Calculated properties

- Sc4MgPdZn2 (R-3m, no. 166): r2SCAN meta-GGA avg. Bader charge (Sc) 1.40 e, avg. Bader charge (Mg) 1.11 e, avg. Bader charge (Pd) -2.16 e, avg. Bader charge (Zn) -2.27 e
- CsTlSnSe3 (C2/m, no. 12): r²SCAN+rVV10 avg. Bader charge (Cs) 0.81 e, avg. Bader charge (Tl) 0.56 e, avg. Bader charge (Sn) 1.24 e, avg. Bader charge (Se) -0.87 e
- Ca5TiN4F2 (Amm2): r2SCAN meta-GGA avg. Bader charge (Ca) 1.46 e, avg. Bader charge (Ti) 1.97 e, avg. Bader charge (N) -1.88 e, avg. Bader charge (F) -0.89 e
- PdPtGe2 (Pmc21, no. 26): r2SCAN meta-GGA avg. Bader charge (Pd) -0.33 e, avg. Bader charge (Pt) -0.67 e, avg. Bader charge (Ge) 0.50 e
- ZnIn2 (Fm-3m, no. 225): r2SCAN meta-GGA avg. Bader charge (Zn) -0.25 e, avg. Bader charge (In) 0.13 e
- Sr2CeHfO6 (P21/c, no. 14): r2SCAN meta-GGA avg. Bader charge (Sr) 1.61 e, avg. Bader charge (Ce) 2.33 e, avg. Bader charge (Hf) 2.68 e, avg. Bader charge (O) -1.37 e
- Y4Ga2S (C2/m): r2SCAN meta-GGA avg. Bader charge (Y) 1.43 e, avg. Bader charge (Ga) -1.96 e, avg. Bader charge (S) -1.81 e
- Ba2As2Se5 (P21): r²SCAN+rVV10 avg. Bader charge (Ba) 1.47 e, avg. Bader charge (As) 0.50 e, avg. Bader charge (Se) -0.79 e
- La4Ce3YN8 (R-3m, no. 166): r2SCAN meta-GGA avg. Bader charge (La) 1.71 e, avg. Bader charge (Ce) 1.87 e, avg. Bader charge (Y) 1.95 e, avg. Bader charge (N) -1.80 e
- Ag4Ga (Fdd2, no. 43): r2SCAN meta-GGA avg. Bader charge (Ag) -0.07 e, avg. Bader charge (Ga) 0.29 e
- Ca2S (R-3m): r²SCAN+rVV10 avg. Bader charge (S) -1.58 e
- CaPdGa3 (I4mm): r2SCAN meta-GGA avg. Bader charge (Ca) 1.42 e, avg. Bader charge (Pd) -1.09 e, avg. Bader charge (Ga) -0.11 e